formula; system; functional; remark; change in the electron barrier on polarization switching (pointing away from the electrode minus toward it) [eV]
shorted SrNbO3(001)/KNbO3(001)/SrNbO3(001) MFM stack (tetragonal P4mm ferroelectric, SrO electrode termination); 17 cation layers, NbO2-terminated, cubic perovskite SrNbO3 strained to match the film, abrupt interfaces, single domain; LDA on r2SCAN+rVV10 geometries; "the same calculation in r2SCAN+rVV10 missed its lab check; sensitive to the k-mesh; carriers spilled into the film in r2SCAN+rVV10, so barriers and fields reflect a pinned band edge, not the interface; rough, as the potential in the film isn't linear; includes any change in the interface's bonding"; -0.10
T-phase (P4mm) PbTiO3 (001) layer between two grounded Pt (001) contacts; 17 cation planes thick, ending in PbO, fcc Pt strained to fit the film, abrupt single-domain model, with Sr in place of all the outermost cations at its top interface, at the top electrode; TASK on r2SCAN+rVV10 geometries; "the same calculation in r2SCAN+rVV10 missed its lab check; carriers spilled into the film in r2SCAN+rVV10, so barriers and fields reflect a pinned band edge, not the interface; includes any change in the interface's bonding"; 2.24
a shorted capacitor of polar (Pca21) Hf0.5Zr0.5O2 (111) between Ni(111) electrodes; 6 cation planes thick, ordered alloy, fcc Ni strained to fit the film, abrupt single-domain model, polarization counted from cubic fluorite; RPBE on r2SCAN+rVV10 geometries; "the same calculation in r2SCAN+rVV10 missed its lab check; includes any change in the interface's bonding"; -0.07
short-circuited W(111)/ZrO2(111)/W(111) capacitor with the film in the ferroelectric Pca2_1 phase; monodomain film of 6 cation layers, body-centered cubic tungsten strained to match it, abrupt interfaces, cubic fluorite as the nonpolar reference; PBEsol with a finer k-mesh on r2SCAN+rVV10 geometries; "the same calculation in r2SCAN+rVV10 missed its lab check; the electrode is strained by up to 7.2%; includes any change in the interface's bonding"; -0.15